First-principles data

Calculations on Fe<sub>2</sub>CuGe [P-3m1] with r2SCAN yield a calculated density of 8.18 g/cc, a ΔE vs. competing phases of 20 meV/atom and a density of states at the Fermi level of 0.36 per eV per atom.
With r2SCAN, we obtain for SrV3NSe4 [C2/m] a calculated density of 5.15 g/cc, a ΔE vs. competing phases of 89 meV/atom and a cohesive energy of 4.71 eV atom⁻¹.
With r2SCAN, we obtain for SrCu4O3 [C2/m] a calculated density of 5.32 g/cc, a ΔE vs. competing phases of 89 meV/atom and a cohesive energy of 4.31 eV atom⁻¹.
Calculations on CuNi<sub>4</sub>Se<sub>5</sub> [R3m] with r2SCAN+rVV10 yield a calculated density of 7.14 g/cc, a ΔE vs. competing phases of 39 meV/atom, a cohesive energy of 4.03 eV atom⁻¹ and a density of states at the Fermi level of 0.49 per eV per atom.
With r2SCAN, we obtain for Cs20P6TeCl14 [P-3] a calculated density of 3.22 g/cc, a ΔE vs. competing phases of 58 meV/atom and a cohesive energy of 3.04 eV atom⁻¹.
In experiments on OsSbTe (P21/c), the density is 10.96 g/cm³ (arsenopyrite type, 298 K, X-ray density). Calculations on OsSbTe [P2<sub>1</sub>/c] with r2SCAN+rVV10 yield a calculated density of 10.94 g/cc, a ΔE vs. competing phases of -12 meV/atom and a cohesive energy of 4.77 eV atom⁻¹.
Calculations on ordered LuFe<sub>2</sub>Ge<sub>0.5</sub>Si<sub>0.5</sub>C [Amm2] with r2SCAN yield a calculated density of 8.68 g/cc, a ΔE vs. competing phases of 10 meV/atom, a cohesive energy of 5.51 eV atom⁻¹ and a density of states at the Fermi level of 0.18 per eV per atom.
Calculations on LiV<sub>4</sub>TlC<sub>42</sub>S<sub>8</sub> [P3] with PBEsol yield a calculated density of 2.74 g/cc, a ΔE vs. competing phases of 34 meV/atom and a density of states at the Fermi level of 0.11 per eV per atom.
Calculations on Li2IrSe6 [P21/m] (no spin) with r2SCAN yield a calculated density of 5.30 g/cc and a cohesive energy of 3.40 eV atom⁻¹.
With r2SCAN, we obtain for CaAl<sub>3</sub>P<sub>3</sub> [R3m] a calculated density of 2.40 g/cc and a cohesive energy of 4.12 eV atom⁻¹.
With r2SCAN, we obtain for Fe<sub>2</sub>Rh<sub>3</sub>Si [P4/nmm] a calculated density of 9.48 g/cc, a ΔE vs. competing phases of 32 meV/atom, a cohesive energy of 5.51 eV atom⁻¹ and a density of states at the Fermi level of 0.40 per eV per atom.
Calculations on Hf4PtSi5 [C2/m] with r2SCAN yield a calculated density of 10.60 g/cc, a ΔE vs. competing phases of 44 meV/atom, a cohesive energy of 6.27 eV atom⁻¹ and a density of states at the Fermi level of 0.26 per eV per atom.
Calculations on Cu2Se3 [Pnma] (no spin) with r2SCAN+rVV10 yield a calculated density of 5.93 g/cc, a cohesive energy of 3.41 eV atom⁻¹ and a density of states at the Fermi level of 0.535 per eV per atom.
Calculations on InMg₄PSe₄ [P6₃mc, #186] with r2SCAN+rVV10 yield a calculated density of 3.57 g/cc, a ΔE vs. competing phases of 39 meV/atom and a cohesive energy of 3.64 eV atom⁻¹.
Calculations on BaIn<sub>2</sub>Ge<sub>6</sub>As<sub>2</sub> [P-3m1] with r2SCAN yield a calculated density of 5.51 g/cc, a ΔE vs. competing phases of 46 meV/atom, a cohesive energy of 3.58 eV atom⁻¹ and a density of states at the Fermi level of 0.01 per eV per atom.
With r2SCAN, we obtain for Mg3Si4(BF4)6F16 [P-3] a calculated density of 2.39 g/cc, a ΔE vs. competing phases of 7 meV/atom and a cohesive energy of 5.13 eV atom⁻¹.